- MnAg₆Pt₂ (No. 71): DFT (PBEsol) D_calc 12.67 g/cm3, mean distance to the closest neighbouring atom 2.737 Å, cell length a 4.073 Å, unit cell dimension b 8.294 Å, c-axis length 8.475 Å, average nearest-neighbor distance around Pt (CN = 12) 2.828 Å